Calculated properties

| crystal | space group | case | functional | remark | result | measured |
|---|---|---|---|---|---|---|
| BeCu₂I₄ | I-42m, No. 121 | - | DFT-r2SCAN | - | calculated widest gap near the Fermi level 2.742 eV; calculated gap between filled and empty levels 2.742 eV | - |
| YIr₂P₂ (100) | P4/nmm, No. 129 | 8.2 Å film | HISS | - | density of states within about 0.2 eV of the Fermi level 0.196 states/eV per atom | - |
| SrMg₃Ag₂ | P6/mmm, No. 191 | neutral N interstitial defect, 36-atom cell, from the pure elements | MS-B86bl | doubtful: it includes the strain energy of another functional's geometry | defect formation energy -0.3 eV | - |
| Ca2Cu7Al3 | P2/m | Hg substituting for Al (next to 2 Al and 6 Cu), 1 in 6 | DFT (LDA) | doubtful: it includes the strain energy of another functional's geometry | substitution energy 0.4 eV | - |
| CuGaAl | P4/nmm, No. 129 | - | DFT-PBEsol | - | energy of formation -0.2 eV/atom | - |
| Ti6Al2C | Fm-3m | - | DFT-PBEsol | - | lattice constant a 8.162 Å; density 4.314 g/cm³; mean distance to the nearest neighbour 2.263 Å; shortest distance between two atoms 2.084 Å | - |
| In₄AlP₄Sb | I-4m2, No. 119 | - | DFT-r2SCAN | - | lattice constant a 4.200 Å; lattice constant c 29.76 Å | - |
| SrWO4 | C2/c | - | DFT (LDA) | - | calculated widest gap near the Fermi level 4.311 eV; calculated gap between filled and empty levels 4.311 eV | - |
| MgMnF4 | C2/c | - | DFT-HSE06 | - | calculated band gap 5.3 eV | - |
| trigonal LiNbO₃ | - | Ru replacing Nb, 1 in 8 | DSH | - | calculated widest gap near the Fermi level 4.186 eV; calculated gap between filled and empty levels 4.186 eV; net spin moment of the cell 3 μB; largest spin moment on one atom 1.874 μB | undoped LiNbO3 (R3c): band gap 4.0 eV (approximate) |
| Nb₂RuSi₂ | P4/mbm, No. 127 | - | PET-MAD-S 1.6 (machine-learned potential) | - | energy of formation -0.6 eV/atom | - |
| Pd₂Ag₅ | C2/m, No. 12 | neutral vacancy on the Ag sublattice (site 3 of 3), 28-atom cell, Ag-rich | MS1 | doubtful: it includes the strain energy of another functional's geometry | defect formation energy 1.2 eV | - |